{"compound": "Ge(001)-(2×1):H surface, apart from the reacting sites", "system": "reaction C(CH3)3* → H* + CH2C(CH3)2(g) (β-hydride elimination; the group's β H atom goes to the Ge atom that bore the alkyl) at the two atoms of one dimer (Ge-C(CH3)3 and Ge-H), 2.56 nm² cell", "method": "r2SCAN+rVV10", "remark": "not checked against measurements", "E_rxn to fully separated products [eV]": 1.38}
{"compound": "surface reaction TaCl5_ad → TaCl4_ad + Cl_ad on Al-terminated Al3Ta(110) in the presence of 4.3 coadsorbed I per nm²", "system": "1.4 nm² cell", "method": "optB88-vdW//rev-vdW-DF2", "remark": "this method puts whole depositions too far uphill; the layer rearranges into a higher form than its reference, and a lower one may exist; an adsorbed state may be short-lived", "energy change of the surface reaction, each species adsorbed on its own [eV]": 0.13}
{"compound": "MgSiO3 in non-crystalline form", "system": "reaction Si-O + HBr → Si-Br + H-O of one molecule with one Si-O bond, lowest found in a search over such bonds", "method": "r2SCAN on r2SCAN+rVV10 geometries", "remark": "the same calculation in r2SCAN+rVV10 missed its lab check on reaction energies; a learned potential made the glass; the search is unsure in glasses with a metal; the attacked bond doesn't fully break", "product-state energy with the free molecule plus empty glass as the zero of energy (negative = more stable) [eV]": 0.85}
{"compound": "reaction N2H4* → 2 NH2* on Ru(0001) precovered with 1.3 chd per nm²", "system": "1.59 nm² cell, chd: 1,3-cyclohexadiene", "method": "RPBE//rev-vdW-DF2", "remark": "not checked against measurements; the search may have missed a lower arrangement of the layer", "energy change of the surface reaction, each species adsorbed on its own [eV]": -1.66}
{"compound": "reaction Hf(N(CH3)2)3(NH3)(Cp)* → Hf(N(CH3)2)3(Cp)* + NH3* on Hf/N-terminated HfN(100)", "method": "RPBE//rev-vdW-DF2", "remark": "this method puts whole depositions too far uphill", "energy change of the surface reaction, each species adsorbed on its own [eV]": -0.38}
{"compound": "CH3OH* + F* → CH3O* + HF* step on the (111) surface of Pt", "method": "RPBE//rev-vdW-DF2", "remark": "not checked against measurements", "energy change of the surface reaction, each species adsorbed on its own [eV]": 0.11}
{"compound": "O2(a) → 2 O(a) step on a NiAl(100) slab with Al termination", "method": "optB88-vdW//rev-vdW-DF2", "remark": "not checked against measurements", "energy change of the surface reaction, each species adsorbed on its own [eV]": -4.73}
{"compound": "amorphous SiOCN (hydrogen content 11 at.%, cell composition Si40O40N18C10H14)", "system": "reaction Si-O + HCl → Si-Cl + H-O of one molecule with one Si-O bond, at one 1.63 Å bond picked for a low transition state and for a low product, with the attacked Si bonded to 4 O, and the leaving O to 2 Si at an angle of 144° to the bond", "method": "r2SCAN on r2SCAN+rVV10 geometries", "remark": "the same calculation in r2SCAN+rVV10 missed its lab check on reaction energies; the glass is a bond-switching model", "product-state energy with the free molecule plus empty glass as the zero of energy (negative = more stable) [eV]": -0.09}
{"compound": "surface reaction CH3OH(ads) → CH3O(ads) + H(ads) on Cp-covered Ir(111) (1.9 Cp nm⁻²)", "system": "1.61 nm² cell", "method": "RPBE//rev-vdW-DF2", "remark": "not checked against measurements; the layer has a lower arrangement that the search missed", "energy change of the surface reaction, each species adsorbed on its own [eV]": 0.41}
{"compound": "cleavage of Al(CH3)ClF* into Al(CH3)F* + Cl* on a D0₂₃ ZrAl3(110) slab terminated by Al", "method": "RPBE//rev-vdW-DF2", "remark": "this method puts whole depositions too far uphill", "energy change of the surface reaction, each species adsorbed on its own [eV]": -0.03}
{"compound": "hydroxylated m-HfO2(-111) (2.3 terminal OH nm⁻², 2.3 bridging OH nm⁻²)", "system": "reaction OH* + H2O2 → OOH* + H2O (surface group's replacement), 1.31 nm² cell", "method": "r2SCAN+rVV10", "remark": "not checked against measurements; the reference surface relaxed to a lower form; the surface rearranged as it relaxed", "reaction energy after byproduct desorption, relative to the separated reactants [eV]": -0.27, "reaction energy from separated reactants to separated products at the most favorable site found [eV]": -0.43, "energy of the adsorbed products relative to the separated reactants, prior to desorption [eV]": -1.40, "ΔE for desorption of the volatile product [eV]": 1.13}
{"compound": "SiFI* → SiI* + F* on the Mo/Si-terminated (110) surface of tetragonal MoSi2", "method": "r2SCAN+rVV10//rev-vdW-DF2", "remark": "not checked against measurements", "energy change of the surface reaction, each species adsorbed on its own [eV]": 0.21}
{"compound": "H-covered AlN(0001)-(2×2) surface with N adatoms", "system": "reaction GeH4(g) + H* → GeH3* + H2(g) (exchange with a surface group; the molecule's H atom bonds to the surface group's H atom, and the rest of the molecule stays on the surface) at a surface N adatom, 1.00 nm² cell", "method": "ωB97M-V//r2SCAN+rVV10", "remark": "not checked against measurements; the product isn't quite the equation's", "ΔE_rxn from the separated reactants to the adsorbed products, prior to desorption [eV]": 2.30}
{"compound": "the reaction AlH3F* → AlH3* + F* on Al/Ru-terminated RuAl(110)", "method": "rev-vdW-DF2", "remark": "this method puts whole depositions too far uphill", "energy change of the surface reaction, each species adsorbed on its own [eV]": 0.53}
{"compound": "bare Rh(111)", "system": "reaction OMe* → H2C=O* + H* (ligand's decomposition on a metal; following MeOH → OMe* + H), 0.99 nm² cell", "method": "RPBE//r2SCAN+rVV10", "remark": "not checked against measurements; its electronic state is in doubt; r2SCAN+rVV10's magnetism here may be an artefact", "energy of reaction [eV]": 0.04}
{"compound": "cyclo[CH2CH2CHCHCH2CHCHCH]* dissociating to cyclo[CH2CHCHCH2CHCHCHCH]* + H* on the θ-phase CuAl2(101) surface with Al/Cu termination", "method": "RPBE//rev-vdW-DF2", "remark": "not checked against measurements; the surface itself rearranges", "energy change of the surface reaction, each species adsorbed on its own [eV]": 0.64}